Calculated properties

reaction Sc(acac)3(g) + 6 Al(CH3)3(g) → Al3Sc(s) + 3 Al(acac)(CH3)2(g) + 4 CH3CCH(g) + 10 H2(g), acac: acetylacetonate by optB88-vdW//rev-vdW-DF2 (remark: this method missed its lab check, putting depositions too far uphill) => electronic reaction energy 9.70 eV, reaction free energy with each gas at 1 bar (200 °C) 3.30 eV, reaction free energy with each gas at 1 bar (300 °C) 2.30 eV, reaction free energy with each gas at 1 bar (400 °C) 1.28 eV
the reaction Rh(C2H4)2(acac)(g) + 43/2 O3(g) → Rh(s) + 7 CO2(g) + 2 CO(g) + 43/2 O2(g) + 15/2 H2O(g), acac: acetylacetonate by r2SCAN+rVV10//rev-vdW-DF2 (remark: this method missed its lab check, putting depositions too far uphill) => electronic reaction energy -80.94 eV, reaction free energy with each gas at 1 bar (200 °C) -91.52 eV, reaction free energy with each gas at 1 bar (300 °C) -93.77 eV, reaction free energy with each gas at 1 bar (400 °C) -95.96 eV
the reaction 2 Ni(CH2CHCH2)2(g) + 4 SiHCl3(g) → Ni2Si(s) + 3 SiCl4(g) + 4 CH3CHCH2(g) by RPBE//rev-vdW-DF2 (remark: this method missed its lab check, putting depositions too far uphill) => electronic reaction energy -4.61 eV, reaction free energy with each gas at 1 bar (200 °C) -5.05 eV, reaction free energy with each gas at 1 bar (300 °C) -5.20 eV, reaction free energy with each gas at 1 bar (400 °C) -5.34 eV
the reaction Nb(CH3O)5(g) + Si2Cl6(g) + 1/2 H2(g) → NbSi2(s) + 5 HCHO(g) + 6 HCl(g) by RPBE//rev-vdW-DF2 (remark: this method missed its lab check, putting depositions too far uphill) => electronic reaction energy 10.49 eV, reaction free energy with each gas at 1 bar (200 °C) 3.86 eV, reaction free energy with each gas at 1 bar (300 °C) 2.69 eV, reaction free energy with each gas at 1 bar (400 °C) 1.53 eV
reaction 3 Al(CH3CH(CH2)CH3)3(g) + 1/2 [Cu(iPr-amd)]2(g) → CuAl2(s) + Al(CH3CH(CH2)CH3)2(iPr-amd)(g) + 7 CH3C(CH2)CH3(g) + 7/2 H2(g), iPr-amd: N,N'-diisopropylacetamidinate by RPBE//rev-vdW-DF2 (remark: this method missed its lab check, putting depositions too far uphill) => electronic reaction energy 1.03 eV, reaction free energy with each gas at 1 bar (200 °C) -5.54 eV, reaction free energy with each gas at 1 bar (300 °C) -6.70 eV, reaction free energy with each gas at 1 bar (400 °C) -7.87 eV
reaction Ni(dmap)2(g) + 2 SiH4(g) → NiSi2(s) + CH3N(CH3)CH2C(CH3)O(g) + CH3NCH2(g) + 3/2 C2H2(g) + 11/2 H2(g) + H2O(g), dmap: 1-dimethylamino-2-propoxide by r2SCAN+rVV10//rev-vdW-DF2 (remark: this method missed its lab check, putting depositions too far uphill) => electronic reaction energy 4.71 eV, reaction free energy with each gas at 1 bar (200 °C) -1.12 eV, reaction free energy with each gas at 1 bar (300 °C) -2.17 eV, reaction free energy with each gas at 1 bar (400 °C) -3.23 eV
reaction MoOCl4(g) + 2 CH3OH(g) → Mo(s) + 2 HCHO(g) + 1/2 O2(g) + 4 HCl(g) by r2SCAN+rVV10//rev-vdW-DF2 (remark: this method missed its lab check, putting depositions too far uphill) => electronic reaction energy 5.83 eV, reaction free energy with each gas at 1 bar (200 °C) 3.04 eV, reaction free energy with each gas at 1 bar (300 °C) 2.57 eV, reaction free energy with each gas at 1 bar (400 °C) 2.10 eV
the reaction Ir(acac)(CO)2(g) → Ir(s) + 2 CH2CO(g) + 1/2 C2H2(g) + 2 CO(g) + H2(g), acac: acetylacetonate by rev-vdW-DF2 (remark: this method missed its lab check, putting depositions too far uphill) => electronic reaction energy 5.74 eV, reaction free energy with each gas at 1 bar (200 °C) 1.89 eV, reaction free energy with each gas at 1 bar (300 °C) 1.21 eV, reaction free energy with each gas at 1 bar (400 °C) 0.52 eV
the reaction 1/2 [RuCl4]2(g) + 2 [AlH(CH3)2]2(g) → Ru(s) + 4 Al(CH3)2Cl(g) + 2 H2(g) by rev-vdW-DF2 (remark: this method missed its lab check, putting depositions too far uphill) => electronic reaction energy -4.87 eV, reaction free energy with each gas at 1 bar (200 °C) -7.55 eV, reaction free energy with each gas at 1 bar (300 °C) -8.07 eV, reaction free energy with each gas at 1 bar (400 °C) -8.59 eV
the reaction RhF6(g) + 4 [Al(CH3)2Cl]2(g) + 9/2 H2(g) → RhAl(s) + 4 Al(CH3)Cl2(g) + 3 Al(CH3)F2(g) + 9 CH4(g) by RPBE//rev-vdW-DF2 (remark: this method missed its lab check, putting depositions too far uphill) => electronic reaction energy -19.07 eV, reaction free energy with each gas at 1 bar (200 °C) -23.11 eV, reaction free energy with each gas at 1 bar (300 °C) -24.03 eV, reaction free energy with each gas at 1 bar (400 °C) -24.92 eV
reaction Ni(CH2CHCH2)Cp(g) + SiH3CH3(g) → NiSi(s) + CpH(g) + CH3CHCH2(g) + 1/2 H2(g) + CH3(g) by r2SCAN+rVV10//rev-vdW-DF2 (remark: this method missed its lab check, putting depositions too far uphill) => electronic reaction energy -0.04 eV, reaction free energy with each gas at 1 bar (200 °C) -1.07 eV, reaction free energy with each gas at 1 bar (300 °C) -1.29 eV, reaction free energy with each gas at 1 bar (400 °C) -1.50 eV
reaction 2 CoH(PF3)4(g) + 9 Al(N(CH3)2)3(g) → Co2Al9(s) + 8 PF3(g) + 27 CH3NCH2(g) + 29/2 H2(g) by rev-vdW-DF2 (remark: this method missed its lab check, putting depositions too far uphill) => electronic reaction energy 39.62 eV, reaction free energy with each gas at 1 bar (200 °C) 6.47 eV, reaction free energy with each gas at 1 bar (300 °C) 0.67 eV, reaction free energy with each gas at 1 bar (400 °C) -5.14 eV
reaction 2 MoOCl4(g) + 14/3 SiH3Cl(g) → MoSi2(s) + MoO2Cl2(g) + 8/3 SiCl4(g) + 7 H2(g) by r2SCAN+rVV10//rev-vdW-DF2 (remark: this method missed its lab check, putting depositions too far uphill) => electronic reaction energy -5.96 eV, reaction free energy with each gas at 1 bar (200 °C) -7.78 eV, reaction free energy with each gas at 1 bar (300 °C) -8.11 eV, reaction free energy with each gas at 1 bar (400 °C) -8.45 eV
reaction 3 Ir(CH2CHCH2)(CO)3(g) + SiHCl3(g) + 5/2 H2(g) → Ir3Si(s) + 3 CH3CHCH2(g) + 9 CO(g) + 3 HCl(g) by optB88-vdW//rev-vdW-DF2 (remark: this method missed its lab check, putting depositions too far uphill) => electronic reaction energy 4.98 eV, reaction free energy with each gas at 1 bar (200 °C) -1.25 eV, reaction free energy with each gas at 1 bar (300 °C) -2.49 eV, reaction free energy with each gas at 1 bar (400 °C) -3.71 eV
the reaction 3/4 WSi2(s) + WOF4(g) → 1/2 SiO2(s) + 7/4 W(s) + SiF4(g) by RPBE//rev-vdW-DF2 (remark: this method missed its lab check, putting depositions too far uphill) => electronic reaction energy -3.41 eV, reaction free energy with each gas at 1 bar (200 °C) -3.19 eV, reaction free energy with each gas at 1 bar (300 °C) -3.15 eV, reaction free energy with each gas at 1 bar (400 °C) -3.12 eV
reaction Co(CO)3(NO)(g) → Co(s) + C(s) + 2 CO2(g) + 1/2 N2(g) by r2SCAN+rVV10//rev-vdW-DF2 (remark: this method missed its lab check, putting depositions too far uphill) => electronic reaction energy -3.25 eV, reaction free energy with each gas at 1 bar (200 °C) -3.90 eV, reaction free energy with each gas at 1 bar (300 °C) -4.03 eV, reaction free energy with each gas at 1 bar (400 °C) -4.16 eV